First-principles data

* InOSc$_2$Y (101) (space group P4/mmm), terminated by half a plane of ScInO, with YSc beneath: r2SCAN meta-GGA Δz of surface Sc (positive away from the slab center) 0.03 Å, Δz of surface In (positive away from the slab center) -0.12 Å, Δz of surface O (positive away from the slab center) -0.35 Å